Simulation summary

Crystal & Case & Functional & Remark & Result \\
\hline
clean TiO$_2$-terminated (001) surface of tetragonal SrTiO$_3$ & etch step *TiCl + HCl(g) → *TiCl-Cl + H (on 1 O) (HCl splitting its H-Cl bond; once the site has reacted with 1 HCl), periodic surface cell, 1.21 nm² in area & r2SCAN+rVV10 & the saddle covers only a later part of the step; the saddle may be that of another motion & Bader charge of the reacting Ti at the TS 2.27 e; Bader charge of the reacting O at the TS -1.25 e; Bader charge of the reacting Cl at the TS -0.28 e; Bader charge of the reacting H at the TS 0.32 e \\
hydroxylated anatase-phase TiO$_2$ (001), terminal OH site density 4.7 per nm² & reaction OH* + N2H4 → NHNH2* + H2O (surface group's replacement), slab model with a 1.28 nm² lateral cell & r2SCAN+rVV10 & - & net Bader charge of the reacting Ti atom at the saddle point 2.24 e; net Bader charge of the reacting O atom at the saddle point -1.24 e; net Bader charge of the reacting N atom at the saddle point -0.80 e; net Bader charge of the reacting H atom at the saddle point 0.60 e \\